{"compound": "Y2CrPt3Si4", "space_group": "P-4m2", "method": "PBEsol+DMFT", "largest long-lived d-shell local moment in the paramagnetic state [μB]": 2.817, "maximum equal-time d-shell moment [μB]": 3.232}
{"compound": "monoclinic AlNbO4", "system": "Sn_Al, substituted fraction x = 1/6", "method": "PBEsol", "remark": "doubtful: the moment doesn't fit the electron count, so bands are partly filled on this k-mesh", "net spin magnetization integrated over the cell [μB]": 0.558, "largest local magnetic moment (spin contribution) [μB]": 0.096}
{"compound": "L12 PdCu3", "space_group": "Pm-3m", "system": "Hf_Pd, substituted fraction x = 1/8", "method": "PBEsol", "density of states within about 0.4 eV of the Fermi energy [states/eV per atom]": 0.389}
{"compound": "CdCo2F6", "space_group": "P-31m", "system": "(10-10) face, 13.4-Å-thick slab", "method": "PBEsol", "magnetic moment [μ_B/atom]": 0.67}
{"compound": "Hf4GePN2", "space_group": "P-6m2", "system": "He_i⁰, 32 atoms per supercell", "method": "PBEsol", "density of states within about 0.4 eV of the Fermi energy [states/eV per atom]": 0.312}
{"compound": "AgCd2AlSe4", "space_group": "I-42m", "system": "(100) face, 6.0-Å-thick slab", "method": "LDA", "remark": "doubtful: it includes the strain energy of another functional's geometry", "E_surf [J m-2]": 0.66}
{"compound": "chalcopyrite AgInSe2", "system": "Sc_Ag, substituted fraction x = 1/10", "method": "AM05", "remark": "doubtful: it includes the strain energy of another functional's geometry", "ΔE_sub [eV]": -1.19}
{"compound": "In2PSb", "space_group": "C2", "method": "PBEsol", "elastic Debye temperature θ_D [K]": 229.3}